Calculated properties

AgAlS$_{4}$Sn (P4$_{1}$22) / DFT (r2SCAN) / formation energy: -0.72 eV per atom
rock-salt YSe (Fm-3m), (100) surface / DFT (r2SCAN) / adsorption energy of whole H2 in r2SCAN: -0.12 eV